MACE-MPA-0 (machine-learned potential) predicts that La4InGaN2 [P-6m2] has an elastic stiffness c44 of 23.99 GPa, a Poisson's ratio (Voigt–Reuss–Hill average) of 0.325, a longitudinal acoustic velocity (polycrystalline average) of 3.464 km/s, a speed of sound (shear waves, polycrystal) of 1.763 km/s and an elastic Debye temperature θ_D of 202.3 K.
DFT-HSE06 gives Cd4ZnSeTe4 [I-4m2] a calculated direct band gap of 1.588 eV.
As measured, SiO2 (amorphous) has an electron mass of 0.5 m_e (film, tunnelling effective mass, thermally grown thin oxide, Fowler-Nordheim tunnelling). DFT-r2SCAN gives high quartz (SiO2) an electron effective mass of 0.52 mₑ.
DFT-HSE06 gives Ni2RhAl4 [R-3m] a formation energy from the elements of -0.87 eV per atom.
mTASK gives WS2 [P-6m2] (remark: doubtful) an electron effective mass of 0.40 mₑ.
DFT-r2SCAN gives WTi3O8 [Immm] (+2.4% biaxial strain parallel to (001), zero out-of-plane strain) a net spin moment of 0.17 Bohr magnetons per atom.
optPBE-vdW gives NaScAg2Cl6 [R3] (at 6 GPa) an average volume per atom of 21.3 Å³/atom.
DFT-HSE06 predicts that α-PbO [P4/nmm] (+1% uniaxial strain along [100]) (remark: doubtful) has a harmonic average of the effective mass of holes over crystal directions of 1.944 mₑ.